Within r2SCAN meta-GGA, layered hexagonal GaN doped with 4.17 cat% Yb, held flat (stress-free, Ga₄₆Yb₂N₄₈ SQS supercell, one configuration) (remark: the same calculation in HSE06 missed its lab check; 4f levels left out) is found to have a calculated E_g (counting any defect levels) of 1.81 eV.
P21/c ZrO₂ with 3.12% of the cations replaced by Sr, charge-balanced by O vacancies at 1.56% site concentration (stress-free, Zr₃₁SrO₆₃ SQS supercell, one configuration) was studied in HSE06 hybrid DFT (remark: not checked against measurements), where its calculated E_g (counting any defect levels) equals 5.29 eV.
Within r2SCAN meta-GGA, cation-codoped polar orthorhombic HfO₂ containing Gd (3.12% of cation sites) and Ta (3.12% of cation sites) (stress-free, Hf₃₀GdTaO₆₄ SQS supercell, one configuration) (remark: not checked against measurements; 4f levels left out) is found to have a calculated E_g (counting any defect levels) of 4.22 eV.
Within DFT-LDA, zinc blende AlN with Zn on 16.7% of the cation sites and Ti on 16.7% of the cation sites (stress-free, one quasi-random Al32Zn8Ti8N48 cell) (remark: the same calculation in HSE06 missed its lab check) is found to have a calculated E_g (counting any defect levels) of 1.65 eV.
lutetium-doped wurtzite GaN (33.3% of cation sites) ((0001) film, equibiaxial strain -3%, one SQS realization, cell contents Ga₃₂Lu₁₆N₄₈) was studied in r2SCAN+rVV10 (remark: the same calculation in HSE06 missed its lab check), where its calculated E_g (counting any defect levels) equals 2.58 eV.
Within HSE06 on r2SCAN+rVV10 geometries, B/Y co-substituted AlN in the layered hexagonal phase, kept flat, with cation-site fractions of 12.5% and 12.5%, respectively (stress-free, Al₃₆B₆Y₆N₄₈ SQS supercell, one configuration) (remark: this method missed its lab check) is found to have a calculated E_g (counting any defect levels) of 3.48 eV.
Within HSE06 on r2SCAN+rVV10 geometries, polar Pca2₁ ZrO₂ with cation-site La and anion-site F fractions of 12.5% and 6.25% respectively (zero stress, single Zr₂₈La₄O₆₀F₄ SQS, homogeneous polarization switching via Pbcm, O ions crossing the cation planes) is found to have a calculated E_g (at the transition state) of 5.19 eV.
scandium-doped wurtzite GaN (4.17% of cation sites) (stress-free, Ga₄₆Sc₂N₄₈ SQS supercell, one configuration) was studied in HSE06 hybrid DFT (remark: this method missed its lab check), where its calculated E_g (counting any defect levels) equals 3.32 eV.
Within HSE06 on r2SCAN+rVV10 geometries, monoclinic Hf₀.₅Zr₀.₅O₂ (P21/c) alloyed with Ti at 6.25% of the metal sites (polar-phase (001) in-plane lattice, ε_∥ = +2%, this phase in its lowest-energy epitaxial orientation, single quasirandom Hf₁₅Zr₁₅Ti₂O₆₄ supercell) (remark: not checked against measurements) is found to have a calculated E_g (counting any defect levels) of 4.65 eV.
a 5-layer stack of BN in Ab Ca Ac Ba Ab stacking (anion positions in capital letters, lowest atomic plane first) was studied in HSE06 on r2SCAN+rVV10 geometries (remark: not checked against measurements), where its calculated E_g equals 5.49 eV.
Within HSE06 on r2SCAN+rVV10 geometries, Pca21-phase Hf₀.₅Zr₀.₅O₂ doped with 6.25% La and 3.12% Si (cation-site basis) and containing 1.56% compensating O vacancies (O-site basis) (zero stress, single Zr₁₅Hf₁₄La₂SiO₆₃ SQS, homogeneous polarization switching via Pbcm, O ions crossing the cation planes) (remark: includes an atom's hop to another site) is found to have a calculated E_g (at the transition state) of 5.30 eV.
Within HSE06 on r2SCAN+rVV10 geometries, cation-codoped polar orthorhombic ZrO₂ containing Y (6.25% of cation sites) and Ta (6.25% of cation sites) (uniform cation-plane-crossing switching path through Pbcm (oxygen crosses), (001) film, ε_biax = -2%, one quasirandom Zr₂₈Y₂Ta₂O₆₄ cell) is found to have a calculated E_g (at the transition state) of 5.16 eV.
Pca21-phase Hf₀.₅Zr₀.₅O₂ doped with 6.25% La and 6.25% Sc (cation-site basis) and containing 3.12% compensating O vacancies (O-site basis) (stress-free, Hf₁₄Zr₁₄La₂Sc₂O₆₂ SQS supercell, one configuration) was studied in HSE06 on r2SCAN+rVV10 geometries (remark: not checked against measurements; the polar phase is strongly distorted), where its calculated E_g (counting any defect levels) equals 5.38 eV.
wurtzite-structure AlN containing 16.7 at.% magnesium and 16.7 at.% silicon relative to total cations ((0001) film, equibiaxial strain +3%, one SQS realization, cell contents Al₃₂Mg₈Si₈N₄₈) was studied in r2SCAN meta-GGA (remark: the same calculation in HSE06 missed its lab check), where its calculated E_g (counting any defect levels) equals 3.27 eV.
Within HSE06 on r2SCAN+rVV10 geometries, Ca-doped tetragonal (P42/nmc) Hf₀.₅Zr₀.₅O₂ with Ca on 3.12% of cation sites and compensating vacancies on 1.56% of O sites (polar-phase (111) in-plane lattice, ε_∥ = +1%, this phase in its lowest-energy epitaxial orientation, single quasirandom Zr₁₆Hf₁₅CaO₆₃ supercell) (remark: not checked against measurements) is found to have a calculated E_g (counting any defect levels) of 5.65 eV.
Within HSE06 on r2SCAN+rVV10 geometries, monoclinic Hf₀.₅Zr₀.₅O₂ (P21/c) (polar-phase (011) in-plane lattice, ε_∥ = -1%, this phase in its lowest-energy epitaxial orientation, single quasirandom Hf₁₆Zr₁₆O₆₄ supercell) (remark: not checked against measurements) is found to have a calculated E_g of 5.63 eV.
Mg-doped tetragonal (P42/nmc) HfO₂ with Mg on 3.12% of cation sites and compensating vacancies on 1.56% of O sites (polar-phase (001) in-plane lattice, ε_∥ = -2%, this phase in its lowest-energy epitaxial orientation, single quasirandom Hf₃₁MgO₆₃ supercell) was studied in HSE06 on r2SCAN+rVV10 geometries (remark: not checked against measurements), where its calculated E_g (counting any defect levels) equals 5.99 eV.
Sc-doped rutile TiO₂ with 2 Sc replacing Ti and 1 O vacancy per 8 formula units (lowest-energy ordering sampled, (001) thin film, biaxial misfit strain of -2%, Imm2 structure) was studied in HSE06 on r2SCAN+rVV10 geometries (remark: not checked against measurements), where its calculated E_g equals 3.98 eV.
Within HSE06 on r2SCAN+rVV10 geometries, zinc blende GaN with Ca on 4.17% of the cation sites and Ta on 2.08% of the cation sites (stress-free, one quasi-random Ga45Ca2TaN48 cell) (remark: this method missed its lab check) is found to have a calculated E_g (counting any defect levels) of 2.48 eV.
Within HSE06 on r2SCAN+rVV10 geometries, a 4 ML WS₂ film with layer sequence (AbA)(BcB)(CaC)(AcA) (anion positions in capital letters, lowest atomic plane first) (remark: not checked against measurements) is found to have a calculated E_g of 1.68 eV.
wurtzite-structure GaN containing 16.7 at.% zinc and 8.33 at.% tantalum relative to total cations (stress-free, Ga₃₆Zn₈Ta₄N₄₈ SQS supercell, one configuration) was studied in HSE06 hybrid DFT (remark: this method missed its lab check), where its calculated E_g (counting any defect levels) equals 2.59 eV.
Within HSE06 on r2SCAN+rVV10 geometries, the (213̄0)-plane 180° domain wall of wz-ZnSe (kinked IDB*, kink spacing 2½ cells, migrating by kink motion, -3% biaxial strain perpendicular to the polar axis) (remark: not checked against measurements; small changes of the gap are unreliable) is found to have a calculated E_g (of a single domain, on the supercell's k-mesh) of 2.36 eV, a calculated E_g (with the walls, on the supercell's k-mesh) of 2.43 eV, an E_VBM − E_VBM(single domain) of -0.01 eV and a conduction band edge relative to a single domain's of 0.06 eV.
Hf-substituted perovskite CaTiO₃ (5 Hf on Ti sites per 8 formula units) (P1, one SQS, σ_ij = 0) was studied in HSE06 on r2SCAN+rVV10 geometries (remark: not checked against measurements), where its calculated E_g equals 4.55 eV.
Within HSE06 hybrid DFT, cation-codoped polar orthorhombic ZrO₂ containing In (6.25% of cation sites) and Ta (6.25% of cation sites) (stress-free, Zr₂₈In₂Ta₂O₆₄ SQS supercell, one configuration) (remark: not checked against measurements) is found to have a calculated E_g (counting any defect levels) of 5.34 eV.
a rutile (001) TiO₂/HfO₂ SL ((m, n) = (5, 1) cation layers, stress σ = 0, space group C2/m) was studied in DD-PBE0 on r2SCAN+rVV10 geometries (remark: not checked against measurements; the rutile cell can't hold a distortion that may lower it), where its calculated E_g equals 3.29 eV.
Within HSE06 on r2SCAN+rVV10 geometries, wurtzite GaN with Y on 4.17% of the cation sites (stress-free, one quasi-random Ga46Y2N48 cell, uniform polarization reversal through the layered hexagonal structure) is found to have a calculated E_g (at the transition state) of 2.65 eV.
Within DD-PBE0 on r2SCAN+rVV10 geometries, rutile TiO2 with 2 Al for Ti and 1 O vacancy in 8 formula units (lowest arrangement found, (100) film clamped to the lattice of RuO2, space group P1) (remark: not checked against measurements; functionals give different space groups) is found to have a calculated E_g of 3.78 eV.
rock-salt MgO with 4 Be for Mg in 16 formula units (one quasi-random cell, (001) film at -2% biaxial strain, space group P1) was studied in DD-PBE0 on r2SCAN+rVV10 geometries (remark: not checked against measurements), where its calculated E_g equals 8.08 eV.
polar o-HfO₂ with 12.5% of the cations replaced by Sm and 3.12% of the O sites left vacant as compensation (zero stress, single Hf₂₈Sm₄O₆₂ SQS, homogeneous polarization switching via Pbcm, O ions crossing the cation planes) was studied in HSE06 on r2SCAN+rVV10 geometries (remark: 4f levels left out), where its calculated E_g (at the transition state) equals 4.81 eV.
Within HSE06 on r2SCAN+rVV10 geometries, polar orthorhombic (Pca21) Hf0.5Zr0.5O2 with Si on 6.25% of the cation sites ((001) film at -2% biaxial strain, one quasi-random Hf15Zr15Si2O64 cell, uniform polarization reversal through the tetragonal structure) is found to have a calculated E_g (at the transition state) of 5.92 eV.
Within HSE06 hybrid DFT, wurtzite-structure GaN containing 16.7 at.% calcium and 16.7 at.% titanium relative to total cations (stress-free, Ga₃₂Ca₈Ti₈N₄₈ SQS supercell, one configuration) (remark: this method missed its lab check) is found to have a calculated E_g (counting any defect levels) of 2.71 eV.
Within r2SCAN meta-GGA, polar orthorhombic (Pca21) ZrO2 with uncompensated vacancies on 3.12% of the O sites ((001) film at 0% biaxial strain, Zr32O62 cell) (remark: not checked against measurements) is found to have a calculated E_g (counting any defect levels) of 1.58 eV.